DFT results

At the r²SCAN+rVV10 level, a freestanding (111)-oriented monoclinic HfO₂ (P21/c) thin film with a thickness of 3 cation layers (nothing adsorbed on either face) (remark: not checked against measurements) shows a tensile surface stress along the 7.26 Å in-plane lattice vector (compression negative) of 4.86 N/m, a diagonal component of the surface stress tensor perpendicular to the 7.26 Å lattice vector (tension taken as positive) of 2.20 N/m and a magnitude of the surface shear stress along the 7.26 Å cell edge of 1.36 N/m.